Computed values

formula  case  theory  remark  isotropic hyperfine constant a(²⁹Si) [MHz]  axial spin-dipolar term b of the ²⁹Si A-tensor (A∥ = a_iso + 2b) [MHz]
diamond cubic silicon  (Ga_Si + Te_Si) complex, charge 0, spin 1/2, about C3v symmetry, nucleus: Si with 4 Si at 2.35 to 2.36 Å, 5.77 Å from the atom with the most spin, mean of 6 alike  r2SCAN on HSE06 geometries  the cell is far too small for this state; sensitive to the k-mesh; the isotropic part lacks core polarization  -20.6  -0.35